At the ωB97X-D3(BJ) level, gaseous As(vinyl) (name: vinylarsenic) shows a Hirshfeld charge on the As atom of 0.08 e, a Hirshfeld charge on the vinyl ligand of -0.08 e, a Hirshfeld spin population on the As atom of 1.73 and a Hirshfeld spin population on the vinyl ligand of 0.27. According to r2SCAN, a free-standing (100) nanofilm (thickness 0.63 nm) of cubic Mo (No. 229) (4 atomic layers, with 10.1 H atoms/nm² adsorbed in an ordered layer on the top face) (remark: this method missed its lab check on elements' work functions) has a work function (mean of the top and bottom faces) of 4.20 eV. According to B3LYP-D4/C-PCM with no outer waters, [WO2(H3SiO4)(OH)(H2O)2] in aqueous solution (distorted octahedral, singlet, ligand bound by 1 O, protonated at O ×3; ligand, in any protonation state: silicate) has a bond length from W to the ligand's O of 1.948 Å, a shortest bond length from W to oxo of 1.732 Å, a longest bond length from W to oxo of 1.738 Å, a bond length from W to hydroxide of 1.933 Å, a shortest bond length from W to water of 2.311 Å and a longest bond length from W to water of 2.404 Å. According to HSE06-D3(BJ)//r2SCAN+rVV10, the reaction [C4H10N]* + HfCp(NMe2)3 → NMe2* + [C4H10N]Hf(C5H5)(NMe2)2 (HfCp(NMe2)3 = (cyclopentadienyl)tris(dimethylamido)hafnium) at a full inhibitor layer of butylamine (bound by BuNH2 + OH* → C4H10N* + H2O; 4.2 per nm²), less one molecule per cell, on amorphous HfO2 film surface with an areal OH density of 6.7/nm² (1.19 nm² cell) (remark: not checked against measurements; one patch of a glass that a learned potential made) has a reaction energy (from the separated reactants to the separated products) of 0.32 eV.